| Crystal | Space group | Case | Theory | Remark | Result |
|---|---|---|---|---|---|
| InP | F-43m | substitutional Be on the In site at the (111) intrinsic stacking fault, charge -1, relative to its site in the bulk on the polar fault's lower-energy side | HSE06 on r2SCAN geometries (VASP) | not checked against measurements; uncertain by about 0.005 eV from the potential step across the fault | site energy at 0.4 Å from the fault center toward the cation face (hexagonal stacking) 0.051 eV; segregation energy E_seg (negative if favourable) in locally hexagonal stacking, 3.0 Å from the fault centre on the anion-face side 0.035 eV; site energy ΔE in a cubic stacking environment, 3.9 Å from the centre of the planar defect towards the cation-terminated face 0.034 eV |
| AlN | F-43m | interstitial He at the intrinsic stacking fault on (111), charge 0, relative to its lowest site in the bulk | r2SCAN (VASP) | not checked against measurements | relative defect energy ΔE at a site with 3 aluminum and 3 nitrogen neighbours, 1.1 Å from the fault mid-plane on the cation-face side -0.309 eV; site energy at 1.4 Å from the fault center toward the anion face, next to 3 Al and 3 N -0.317 eV; relative defect energy ΔE at a site neighbouring 4 Al, 4.1 Å from the fault mid-plane on the anion-face side 0.004 eV; relative defect energy ΔE at a site neighbouring 4 Al, 13.5 Å from the fault mid-plane on the cation-face side 0.000 eV; relative defect energy ΔE at a site neighbouring 4 N, 13.5 Å from the fault mid-plane on the anion-face side 0.891 eV |
| GaAs | F-43m | Sb on As's site at the coherent twin boundary on (111), a rotation twin, charge 0, relative to its site in the bulk | HSE06 on r2SCAN geometries (VASP) | not checked against measurements | site energy at 1.2 Å from the fault center toward the cation face (hexagonal stacking) -0.016 eV; site energy at 2.1 Å from the fault center toward the anion face (cubic stacking) -0.008 eV |
| SiC | P63mc | zirconium substituting for silicon at a (0001) quadruple Shockley-type stacking fault, (4,4) in Zhdanov notation,, 4H polytype, Zhdanov numbers counted towards the Si face, charge 0, relative to its cubic site in the bulk | r2SCAN (VASP) | not checked against measurements | segregation energy E_seg (negative if favourable) in locally hexagonal stacking, 0.9 Å from the fault centre on the anion-face side 0.246 eV; site energy ΔE in a cubic stacking environment, 1.6 Å from the centre of the planar defect towards the cation-terminated face 0.011 eV; site energy at 3.5 Å from the fault center toward the anion face (cubic stacking) 0.216 eV; site energy ΔE in a cubic stacking environment, 4.1 Å from the centre of the planar defect towards the cation-terminated face 0.232 eV; site energy at 14.2 Å from the fault center toward the cation face (hexagonal stacking) 0.252 eV |
| Ge | Fd-3m | Cr_i at the (111) ESF, charge +1, relative to its lowest site in the bulk | PBEsol on rescaled r2SCAN geometries (VASP) | not checked against measurements | site energy ΔE for 4-fold Ge coordination, 0.5 Å from the central plane of the planar defect -0.040 eV; site energy ΔE for 6-fold Ge coordination, 3.3 Å from the central plane of the planar defect -0.007 eV |
| Al | Fm-3m | Os on Al's site at the intrinsic stacking fault on (111), relative to its site in the bulk | PBEsol on rescaled r2SCAN geometries (VASP) | not checked against measurements; the reference site may not be converged | relative energy of the site with local hexagonal stacking at a distance of 1.2 Å from the middle of the fault 0.109 eV; site energy ΔE in a cubic (ABC) stacking environment, 3.5 Å from the central plane of the planar defect 0.157 eV; site energy ΔE in a cubic (ABC) stacking environment, 5.8 Å from the central plane of the planar defect -0.095 eV |
| GaP | F-43m | substitutional Si on the P site at the (111) intrinsic stacking fault, charge -1, relative to its site in the bulk on the polar fault's lower-energy side | r2SCAN (VASP) | not checked against measurements; uncertain by about 0.005 eV from the potential step across the fault | segregation energy E_seg (negative if favourable) in locally hexagonal stacking, 0.4 Å from the fault centre on the anion-face side 0.005 eV; site energy at 2.8 Å from the fault center toward the cation face (hexagonal stacking) 0.001 eV; site energy at 3.6 Å from the fault center toward the anion face (cubic stacking) 0.004 eV; site energy ΔE in a cubic stacking environment, 5.9 Å from the centre of the planar defect towards the cation-terminated face -0.002 eV; site energy at 9.9 Å from the fault center toward the anion face (cubic stacking) 0.003 eV |
| Si | P63/mmc | Si-site Zr substitution at the I3 (T2) fault lying in the (0001) plane, charge 0, relative to its site in the bulk | r2SCAN (VASP) | not checked against measurements | relative energy of the site with local hexagonal stacking at a distance of 1.2 Å from the middle of the fault 0.527 eV; site energy ΔE in a cubic (ABC) stacking environment, 2.0 Å from the central plane of the planar defect -0.017 eV; site energy ΔE in a cubic (ABC) stacking environment, 4.3 Å from the central plane of the planar defect -0.011 eV; relative energy of the site with local hexagonal stacking at a distance of 5.1 Å from the middle of the fault 0.515 eV; relative energy of the site with local hexagonal stacking at a distance of 13.8 Å from the middle of the fault 0.001 eV |
| InAs | F-43m | substitutional Cd on the In site at the (111) intrinsic stacking fault, charge -1, relative to its site in the bulk on the polar fault's lower-energy side | HSE06 on r2SCAN geometries (VASP) | not checked against measurements; uncertain by about 0.005 eV from the potential step across the fault | site energy at 0.4 Å from the fault center toward the cation face (hexagonal stacking) 0.019 eV; segregation energy E_seg (negative if favourable) in locally hexagonal stacking, 3.1 Å from the fault centre on the anion-face side 0.000 eV |
| Al3Sc | Pm-3m | Cu on Al's site at the antiphase boundary on (111), with a shift of 1/2[1-10], relative to its site in the bulk | RPBE on rescaled r2SCAN geometries (VASP) | not checked against measurements | segregation energy at a site with 8 aluminum and 4 scandium neighbours, 1.1 Å from the fault centre 0.258 eV; segregation energy at a site with 9 aluminum and 3 scandium neighbours, 1.1 Å from the fault centre 0.138 eV |
| Cu | Fm-3m | Mn impurity on the (100) surface, unreconstructed, with the step along [011], on the vicinal (9 -1 1) surface with terraces 11.4 Å wide, one Mn per 7.6 Å of step, relative to Mn in place of a top-layer Cu atom in the terrace's middle | r2SCAN+rVV10 on rescaled PBEsol geometries | not checked against measurements; a single point with large forces left, so relaxing it would change the energy | site energy of the solute embedded in the step edge in place of one copper atom 0.06 eV; site energy of the solute embedded in the lower terrace in place of a top-layer copper atom at the step foot 0.07 eV; energy of the adatom site at the step, with the extra Cu atom at its bulk chemical potential 0.25 eV; E_site (solute adatom on the terrace, μ_Cu = E_bulk per atom) 0.81 eV |
| AlP | F-43m | substitutional Sn on the Al site at the (111) intrinsic stacking fault, charge +1, relative to its site in the bulk on the polar fault's lower-energy side | HSE06 on r2SCAN geometries (VASP) | not checked against measurements; uncertain by about 0.005 eV from the potential step across the fault | site energy at 0.4 Å from the fault center toward the cation face (hexagonal stacking) 0.039 eV; segregation energy E_seg (negative if favourable) in locally hexagonal stacking, 2.8 Å from the fault centre on the anion-face side 0.054 eV; site energy ΔE in a cubic stacking environment, 3.6 Å from the centre of the planar defect towards the cation-terminated face 0.019 eV |
| AlSb | F-43m | S on Sb's site at the intrinsic stacking fault on (111), charge +1, relative to its site in the bulk on the polar fault's lower-energy side | PBEsol on rescaled r2SCAN geometries (VASP) | not checked against measurements; uncertain by about 0.005 eV from the potential step across the fault | segregation energy E_seg (negative if favourable) in locally hexagonal stacking, 0.5 Å from the fault centre on the anion-face side 0.002 eV; site energy at 3.1 Å from the fault center toward the cation face (hexagonal stacking) 0.002 eV |
| Ag | Fm-3m | substitutional Ca on the Ag site at the (111) intrinsic stacking fault, relative to its site in the bulk | PBEsol on rescaled r2SCAN geometries (VASP) | not checked against measurements | relative energy of the site with local hexagonal stacking at a distance of 1.2 Å from the middle of the fault -0.032 eV; site energy ΔE in a cubic (ABC) stacking environment, 3.6 Å from the central plane of the planar defect -0.011 eV |
| Au | Fm-3m | substitutional Sb on the Au site at the (111) intrinsic stacking fault, relative to its site in the bulk | RPBE on rescaled r2SCAN geometries (VASP) | not checked against measurements | relative energy of the site with local hexagonal stacking at a distance of 1.2 Å from the middle of the fault -0.088 eV; site energy ΔE in a cubic (ABC) stacking environment, 3.6 Å from the central plane of the planar defect -0.043 eV |